Within DD-r²SCAN + one-dimensional multiphonon theory with HSE06 coupling, a H_i center in 4H-CSi (space group P6_3mc, hexagonal) (total magnetic moment 1 μB for q = 0 and 0 μB for q = -1, metastable configuration at q = -1) (remark: one charge is never the lowest (negative U); from an extrapolated curve; other routes probably dominate; such values missed their lab check badly, and real capture can be far faster) is found to have a direct multiphonon capture cross-section at 300 K (hole capture at charge -1) of 1.3e-19 cm².

Within r²SCAN + one-dimensional multiphonon theory with HSE06 coupling, a Ca_Hf center in monoclinic HfO2 (μ_tot(q = -1) = 1 μB, μ_tot(q = -2) = 0 μB) (remark: one charge is never the lowest (negative U); the host also self-traps holes; from an extrapolated curve; near or past the s-wave limit, so it only shows fast capture; such values missed their lab check badly, and real capture can be far faster) is found to have a direct multiphonon capture cross-section at 300 K (hole capture at charge -2) of 5.3e-13 cm².

A Pt_Hf center in HfO4Zr (space group Pc, monoclinic) (μ_tot(q = -3) = 1 μB, μ_tot(q = -4) = 0 μB) was studied in r²SCAN + one-dimensional multiphonon theory with HSE06 coupling (remark: it has rearranged away from the named sites; one charge is never the lowest (negative U); one vibration describes it poorly; the repulsion is overstated; such values missed their lab check badly, and real capture can be far faster), where its direct multiphonon capture cross-section at 300 K (electron capture at charge -3) equals 7.6e-21 cm².

An Os_Ga center in GaN (μ_tot(q = +2) = 1 μB, μ_tot(q = +1) = 0 μB) was studied in HISS + one-dimensional multiphonon theory with HSE06 coupling (remark: from an extrapolated curve; other routes probably dominate; such values missed their lab check badly, and real capture can be far faster), where its direct multiphonon capture cross-section at 300 K (hole capture at charge +1) equals 1.7e-22 cm².

Within r²SCAN + one-dimensional multiphonon theory with HSE06 coupling, a Hg_Si center in zinc-blende GeSi (atomically ordered alloy, net magnetization 3 μB/cell (q = +1), 2 μB/cell (q = 0)) (remark: the spin is unsure; a lower electronic state was found; one charge would lose its carrier to a band; such values missed their lab check badly, and real capture can be far faster) is found to have a direct multiphonon capture cross-section at 300 K (hole capture at charge 0) of 1.2e-17 cm².

Within r²SCAN + one-dimensional multiphonon theory with HSE06 coupling, a N_Si center in Si (μ_tot(q = 0) = 1 μB, μ_tot(q = -1) = 0 μB) (remark: such values missed their lab check badly, and real capture can be far faster) is found to have a direct multiphonon capture cross-section at 300 K (electron capture at charge 0) of 2.2e-14 cm².

Sn on In's site next to a vacancy of O in InGaZnO4 (space group P2/m) (with its cations ordered, on the In site with 6 O neighbours at a mean 2.19 Å and the O site with 1 Ga + 3 In neighbours at a mean 2.15 Å, net spin 0 μB at charge +3 and 1 μB at charge +2, in a metastable form at charge +2) was studied in HISS + one-dimensional multiphonon theory with HSE06 coupling (remark: one charge is never the lowest (negative U); the pair isn't bound at some charges; one vibration describes it poorly; from an extrapolated curve; near or past the s-wave limit, so it only shows fast capture; such values missed their lab check badly, and real capture can be far faster), where its direct multiphonon capture cross-section at 300 K (electron capture at charge +3) equals 1.8e-11 cm².

Within HISS + one-dimensional multiphonon theory with HSE06 coupling, interstitial N in wurtzite ZnO (space group P63mc) (net spin 2 μB at charge +1 and 1 μB at charge 0) (remark: other routes probably dominate; such values missed their lab check badly, and real capture can be far faster) is found to have a direct multiphonon capture cross-section at 300 K (electron capture at charge +1) of 3.8e-17 cm².